DFT results

compound; symmetry; theory; calculated direct band gap [eV]
MgTi2SnO6; #147; HSE06; 3.16